Calculated properties

SrPtGe3 (I4mm, no. 107)
functional: r²SCAN
bulk modulus: 89 GPa

RbInTe (Cmcm, no. 63)
functional: r²SCAN+rVV10
bulk modulus: 23 GPa

Ta5W4 (I4/mmm, no. 139)
functional: r²SCAN
bulk modulus: 246 GPa

W2O3(PO4)2 (P21/m, no. 11)
functional: r²SCAN
bulk modulus: 63 GPa

Sc2HfO5 (Cmcm, no. 63)
functional: r²SCAN
bulk modulus: 170 GPa

Ag4SiO4 (P42/n, no. 86)
functional: r²SCAN+rVV10
bulk modulus: 78 GPa

Pd6Ag5Ga (Immm)
functional: r²SCAN
bulk modulus: 138 GPa

Na2Re3Se6 (C2/c)
functional: r²SCAN+rVV10
bulk modulus: 41 GPa

Zr5Ru19P12 (P-62m)
functional: r²SCAN
bulk modulus: 251 GPa

HfTa5Mo6 (Immm, no. 71)
functional: PBEsol
bulk modulus: 231 GPa

Os3Te8 (R-3, no. 148)
functional: r²SCAN+rVV10
bulk modulus: 81 GPa

Ag2In2SiS6 (Cc, no. 9)
functional: r²SCAN
bulk modulus: 38 GPa

ScPd5Sn (P4/mmm)
functional: r²SCAN+rVV10
bulk modulus: 153 GPa

FeBe12 (I4/mmm, no. 139)
functional: PBEsol
bulk modulus: 135 GPa

CeAsO3 (P21/c)
functional: r²SCAN+rVV10
bulk modulus: 100 GPa

LaY3O6 (Ia-3, no. 206)
functional: PBEsol
bulk modulus: 143 GPa